Si(110) with adsorbed H covering the rest of the surface, band of the Ge-H stretch of GeH bonded to two Ge and two Si (one mode per cell) at the reacting site after the step GeH3* → GeH* + H2(g) (at two bonded surface atoms (Ge-GeH3 and Ge-H)), 1.3 nm² cell by PBEsol (remark: not checked against measurements; the product may have lower forms; rough, from few k-points) → infrared intensity (per cell, summed over both in-plane directions) 180 km/mol
Q³ α-cristobalite SiO$_2$(101) surface (4.9 SiOH nm⁻²), band of the O-H stretch of weakly hydrogen-bonded OH bonded to Si (4 modes per cell) at the reacting site before the step O-H* + MoOCl4 → O-MoOCl3* + HCl, 1.6 nm² cell by PBEsol (remark: not checked against measurements) → infrared intensity (per cell, field normal to the surface) 56 km/mol